Calculated properties

We ran GGA-PBEsol on rhombohedral ordered SnS0.25Se0.25Te0.5 in R-3m, rhombohedral (remark: without LO-TO splitting) and found that its highest zone-center phonon frequency is 190 cm-1.

When tetragonal Cs2TaSBr5 in I4mm, tetragonal is calculated with r2SCAN meta-GGA, the formation energy is -1.68 eV/atom.

We ran MACE-MPA-0 (machine-learned potential) on tetragonal ordered Sn0.25Ge0.5Si0.25Se2 in P-4, tetragonal and found that its lowest optical phonon at the zone centre (negative if imaginary) is 25.08 cm⁻¹.

We ran HSE06 hybrid DFT on trigonal SrBi2S6 (strontium bismuth sulfide) in P-31m, trigonal (+2% uniaxial strain along [1-100]) and found that its calculated smallest direct gap is 0.794 eV, its energy relative to the unstrained cell is 1.018 meV/atom and its uniaxial stress, positive in tension is 0.558 GPa.

We ran BLYP on orthorhombic intermetallic CrRh in Pmma, orthorhombic and found that its density of states within about 0.2 eV of the Fermi level is 1.169 states/eV per atom and its mean Fermi velocity is 3.159 10⁵ m/s.

We ran DSH on Ti4Ni4In2SbAs in I-4 and found that its calculated smallest direct gap is 0.237 eV.

When SrZrO3 in Pnma (-1% biaxial strain in the (001) plane) is calculated with evGW0@r2SCAN, the calculated smallest direct gap is 5.741 eV.

When tetragonal intermetallic RhAg4 in I4/m, tetragonal is calculated with MACE-MPA-0 (machine-learned potential), the volume is 17.1 Å³/atom.

When Ga4AlBN6 in R3 is calculated with r2SCAN meta-GGA, the calculated band gap is 3.20 eV.

We ran HISS+SOC on tetragonal VAgSi2 (vanadium silver silicide) in P4/mmm, tetragonal and found that its volume is 14.5 Å³/atom.

We ran GGA-PBEsol on rhombohedral La2YAlO6 (lanthanum yttrium aluminum oxide) in R-3, rhombohedral (remark: doubtful: two programs disagree under PBEsol) and found that its mean electron effective mass is 2.86 m_e.

We ran r2SCAN meta-GGA on orthorhombic Ca2Ni4B4ON in Cmmm, orthorhombic and found that its density of states within about 0.4 eV of the Fermi level is 0.363 states/eV per atom.

When Hf3PtSe8 in P-3m1 is calculated with r2SCAN+rVV10 (remark: doubtful: it includes the strain energy of another functional's geometry), the formation energy is -1.28 eV/atom.

When orthorhombic ordered Sn0.5Si0.5HfO4 in Cmmm, orthorhombic (on the lattice of SnGe2SiO8) is calculated with G0W0+BSE, the refractive index at 589 nm with excitons is 1.962.

When rhombohedral intermetallic MgRh5 in R32, rhombohedral (+1.2% biaxial strain in the (0001) plane) is calculated with r2SCAN meta-GGA, the volume is 14.2 Å³/atom.

When hexagonal intermetallic CoCu2Sn2 in P-6m2, hexagonal is calculated with AM05, the formation energy is -0.11 eV/atom.